We ran HSE06 on r2SCAN geometries on an O atom (bonded to 1 Ga and 2 Zn; to 2 Ga and 1 Zn without the defect; 2.79 Å from the defect) at interstitial H (charge -1; as H on metal; nearest metals Ga at 1.6 Å, Ga at 2.5 Å, Zn at 2.7 Å, Ga at 2.8 Å and Zn at 3.0 Å) in amorphous Ga-Zn oxide (Ga:Zn = 1:1) (remark: such values missed their lab check; a learned potential made the glass; usually not the lowest form at this charge; includes a lasting rearrangement of the glass) and found that its ¹⁷O NMR quadrupolar coupling parameter C_Q is -5.28 MHz.

We ran DFT-r2SCAN on an O atom (bonded to 4 In; 3.11 Å from the defect) at an O vacancy with one H 2.1 Å away (charge -1; as H on metal; the missing O was bonded to 3 In; the metals nearest to the vacant site are In at 1.6 Å, In at 1.8 Å, In at 2.1 Å, In at 3.6 Å and In at 3.8 Å) in In₂O₃ with an amorphous structure (remark: such values missed their lab check; a learned potential made the glass; it may ionize in a larger cell; metals trap two of the electrons, and in HSE06 such forms are almost never as stable as charge +1) and found that its ¹⁷O NMR quadrupolar coupling parameter C_Q is 2.38 MHz and its asymmetry parameter of the nuclear quadrupole interaction is 0.82.

We ran DFT-r2SCAN on an O atom (bonded to 3 In and 1 Ga; 3.12 Å from the defect) at interstitial H (charge -1; as H on metal; nearest metals Ga at 1.7 Å, In at 1.9 Å, Ga at 3.0 Å, Ga at 3.3 Å and In at 3.3 Å) in amorphous indium-gallium oxide (1:2 In:Ga) (remark: such values missed their lab check; a learned potential made the glass; usually not the lowest form at this charge) and found that its ¹⁷O NMR quadrupolar coupling parameter C_Q is -2.97 MHz and its asymmetry parameter of the nuclear quadrupole interaction is 0.16.

We ran LAK on r2SCAN geometries on an O atom (bonded to 3 Ga; 2.60 Å from the defect) at interstitial H (charge -1; as H on metal; nearest metals Ga at 1.6 Å, Ga at 2.5 Å, Zn at 2.6 Å, Ga at 2.9 Å and Ga at 3.1 Å) in amorphous gallium-zinc oxide (2:1 Ga:Zn) (remark: such values missed their lab check; a learned potential made the glass; usually not the lowest form at this charge) and found that its ¹⁷O NMR quadrupolar coupling parameter C_Q is 4.07 MHz.

When an O atom (bonded to 2 In, 1 Ga and 1 Zn; 3.68 Å from the defect) at an O vacancy (charge 0; the missing O was bonded to 1 In and 2 Ga; nearest metals In at 1.6 Å, Ga at 1.8 Å, Ga at 2.1 Å, In at 2.9 Å and In at 3.6 Å) in amorphous In-Ga-Zn-O (In:Ga:Zn = 2:3:1) is calculated with DFT-r2SCAN (remark: such values missed their lab check; a learned potential made the glass), the ¹⁷O NMR quadrupolar coupling parameter C_Q is 3.26 MHz and the asymmetry parameter of the nuclear quadrupole interaction is 0.38.

We ran LAK on r2SCAN geometries on an O atom (bonded to 2 In and 2 Zn at 1.94 to 2.20 Å) in amorphous indium-zinc oxide (5:1 In:Zn) (quenched, defect-free, sample ID 5) (remark: such values missed their lab check; a learned potential made the glass; the sign means little, as η is near 1) and found that its ¹⁷O NMR quadrupolar coupling parameter C_Q is 1.29 MHz.

We ran HSE06 on r2SCAN geometries on an O atom (bonded to 4 Zn; 2.80 Å from the defect) at an O vacancy holding one H (charge +1; as H on metal; the missing O was bonded to 1 In and 3 Zn; nearest metals Zn at 1.7 Å, Zn at 2.2 Å, In at 2.2 Å, Zn at 2.5 Å and Zn at 3.2 Å) in amorphous indium-zinc oxide (1:3 In:Zn) (remark: such values missed their lab check; a learned potential made the glass) and found that its ¹⁷O NMR quadrupolar coupling parameter C_Q is -3.09 MHz.

We ran LAK on r2SCAN geometries on an O atom (bonded to 3 Ga; 3.66 Å from the defect) at interstitial H (charge -1; as a hydroxyl; nearest metals Ga at 2.6 Å, Ga at 2.6 Å, Ga at 2.7 Å, Ga at 2.8 Å and Ga at 3.0 Å) in amorphous indium-gallium oxide (1:5 In:Ga) (remark: such values missed their lab check; a learned potential made the glass; metals trap two of the electrons, and in HSE06 such forms are almost never as stable as charge +1; includes a lasting rearrangement of the glass) and found that its ¹⁷O NMR quadrupolar coupling parameter C_Q is 5.61 MHz.

When an O atom (bonded to 1 In, 1 Ga and 2 Zn; 2.74 Å from the defect) at an O vacancy holding two H (charge 0; as two H on metals; the missing O was bonded to 2 In and 2 Zn; nearest metals Zn at 1.8 Å, In at 2.2 Å, In at 2.4 Å, Zn at 2.6 Å and Ga at 3.3 Å) in amorphous In-Ga-Zn-O (In:Ga:Zn = 1:1:2) is calculated with DFT-r2SCAN (remark: such values missed their lab check; a learned potential made the glass), the ¹⁷O NMR quadrupolar coupling parameter C_Q is -1.40 MHz and the asymmetry parameter of the nuclear quadrupole interaction is 0.85.

When an O atom (bonded to 3 Ga; 2.94 Å from the defect) at an O vacancy (charge 0; the missing O was bonded to 2 Ga and 1 Zn; nearest metals Ga at 1.4 Å, Ga at 1.6 Å, Zn at 2.3 Å, Ga at 2.8 Å and Ga at 3.2 Å) in amorphous gallium-zinc oxide (5:1 Ga:Zn) is calculated with LAK on r2SCAN geometries (remark: such values missed their lab check; a learned potential made the glass), the ¹⁷O NMR quadrupolar coupling parameter C_Q is 5.45 MHz.

When an O atom (bonded to 2 In and 1 Ga at 1.81 to 2.25 Å) in amorphous indium-gallium oxide (2:1 In:Ga) (quenched, defect-free, sample ID 6) is calculated with LAK on r2SCAN geometries (remark: such values missed their lab check; a learned potential made the glass), the ¹⁷O NMR quadrupolar coupling parameter C_Q is -5.35 MHz.

When an O atom (bonded to 4 Zn; 2.38 Å from the defect) at interstitial H (charge -1; as a hydroxyl; nearest metals Zn at 2.2 Å, Zn at 2.4 Å, Zn at 2.4 Å, Zn at 2.4 Å and Zn at 2.8 Å) in amorphous gallium-zinc oxide (1:5 Ga:Zn) is calculated with LAK on r2SCAN geometries (remark: such values missed their lab check; a learned potential made the glass; it may ionize in a larger cell; metals trap two of the electrons, and in HSE06 such forms are almost never as stable as charge +1; includes a lasting rearrangement of the glass; the sign means little, as η is near 1), the ¹⁷O NMR quadrupolar coupling parameter C_Q is -1.28 MHz.

We ran DFT-r2SCAN on an O atom (bonded to 4 In; 3.11 Å from the defect) at an O vacancy (charge +2; the missing O was bonded to 4 In; nearest metals In at 2.2 Å, In at 2.5 Å, In at 2.5 Å, In at 2.6 Å and In at 3.1 Å) in amorphous In-Ga-Zn oxide (In:Ga:Zn = 4:1:1) (remark: such values missed their lab check; a learned potential made the glass) and found that its ¹⁷O NMR quadrupolar coupling parameter C_Q is 2.55 MHz and its asymmetry parameter of the nuclear quadrupole interaction is 0.67.

When an O atom (bonded to 2 Ga and 1 Zn at 1.82 to 1.96 Å) in amorphous In-Ga-Zn-O (In:Ga:Zn = 3:2:1) (quenched, defect-free, sample ID 6) is calculated with LAK on r2SCAN geometries (remark: such values missed their lab check; a learned potential made the glass), the ¹⁷O NMR quadrupolar coupling parameter C_Q is 4.53 MHz.

When an O atom (bonded to 1 In and 2 Ga at 1.86 to 2.18 Å) in amorphous In-Ga-Zn oxide (In:Ga:Zn = 5:1:3) (defect-free, quenched sample 6) is calculated with r2SCAN with semicore states (remark: such values missed their lab check; a learned potential made the glass; the sign means little, as η is near 1), the ¹⁷O NMR quadrupolar coupling parameter C_Q is -4.78 MHz.

When an O atom (bonded to 1 Ga and 2 Zn; 3.50 Å from the defect) at interstitial H (charge -1; as a hydroxyl; nearest metals In at 2.6 Å, In at 2.6 Å, Ga at 2.7 Å, Ga at 2.8 Å and Ga at 3.0 Å) in amorphous In-Ga-Zn-O (In:Ga:Zn = 1:2:1) is calculated with DFT-r2SCAN (remark: such values missed their lab check; a learned potential made the glass; metals trap two of the electrons, and in HSE06 such forms are almost never as stable as charge +1; includes a lasting rearrangement of the glass), the ¹⁷O NMR quadrupolar coupling parameter C_Q is 4.35 MHz and the asymmetry parameter of the nuclear quadrupole interaction is 0.48.